crystal & system & functional & remark & result \\
\hline
wurtzite GaN & F in an interstitial position complexed with a Mn atom occupying a Ga lattice site, ground-state configuration in each charge state & HSE06 & not checked against measurements & acceptor ionization energy (0/1−) 1.10 eV; shift per unit pressure of the (0/-1) defect level measured from the valence band edge, E$_{T}$ − E$_{V}$ 13 meV/GPa; ∂(E$_{CBM}$ − ε(0/-1))/∂P 25 meV/GPa \\
near-interfacial V_O in an amorphous La$_{2}$O$_{3}$/HfO$_{2}$ bilayer, both layers amorphous & 0.5 Å into the amorphous La2O3 from interface 1, total charge 0, reaction: the O vacancy + H2 → 2 H on its cations & HISS & one path at one site in one model; the start was held apart, and is no minimum; the H2 is bound to the site; not checked against measurements & relative energy of the initial state (zero: separated neutral site and H$_{2}$ gas molecule) 0.20 eV \\
Al on Ga's site with added F near the interface of amorphous HfO2 on amorphous InGaZnO4 & 1.0 Å into the amorphous InGaZnO4 from interface 1 & HISS & one site in one model; not checked against measurements & binding energy of F relative to a free F atom (positive if bound), Fermi level at the CBM of amorphous InGaZnO$_{4}$ 3.38 eV \\
clean Rh(111) surface & Pt atom (bonded to 4 C, and to 3 Rh of the surface) of intact adsorbed Pt(MeCp)Me3, adsorption density 1.01 nm⁻² & RPBE ΔSCF on r²SCAN+rVV10 geometries & its lab check passed, but had no case like this; partly dissociated, with a bond stretched by over 18%; its calibration, in a metal, may not carry over; less sure for a transition metal in a compound & Pt 4f7/2 core-level binding energy (CLBE, Fermi-level reference, aligned to one measured peak) 72.36 eV \\